{"compound": "tetragonal ordered BeSe0.5S0.5", "space_group": "I-42d", "system": "V_Be^0 center, Be-rich growth conditions", "method": "DFT-r2SCAN", "energy of formation [eV]": 4.5}
{"compound": "cubic ScTiFe4", "space_group": "F-43m", "system": "V_Sc^0 center, Sc-rich growth conditions", "method": "DFT-r2SCAN", "energy of formation [eV]": 4.1}
{"compound": "tetragonal SrAg2V4O12", "space_group": "P4/nbm", "system": "Vac_Ag^0 center, Ag-rich growth conditions", "method": "DFT-r2SCAN", "energy of formation [eV]": 1.4}
{"compound": "A15 Nb3Ge", "system": "V_Nb^0 center, Nb-rich growth conditions", "method": "DFT-r2SCAN", "energy of formation [eV]": 1.8}